{"compound": "Sc2H3Br3", "space_group": "R32", "method": "r2SCAN+D3(BJ)", "calculated Eg [eV]": 2.24}
{"compound": "ordered Ge0.125Si0.875", "space_group": "Amm2", "system": "under uniaxial strain of +1% in the [001] direction", "method": "HSE06", "calculated Eg [eV]": 1.08}
{"compound": "rutile FeF2", "space_group": "P42/mnm", "system": "+1.12% shear strain between [110] and [001]", "method": "r2SCAN+rVV10", "calculated Eg [eV]": 1.26}
{"compound": "ordered Mg0.25Hg0.25Zn0.5S", "space_group": "P3m1", "system": "under biaxial strain of +2.4% in the (0001) plane", "method": "HSE06@PBE", "calculated Eg [eV]": 1.87}
{"compound": "MnFe2CoNi8", "space_group": "C2/m", "system": "+2% uniaxial strain along [100]", "method": "RPBE", "calculated Eg [eV]": 0.00}
{"compound": "fluorite-type F2Sr", "method": "LDA", "calculated Eg [eV]": 6.68}
{"compound": "GdRu3", "space_group": "Pm-3m", "method": "LDA", "calculated Eg [eV]": 0.00}
{"compound": "BaCa2F6", "space_group": "P-3m1", "method": "LDA", "calculated Eg [eV]": 6.41}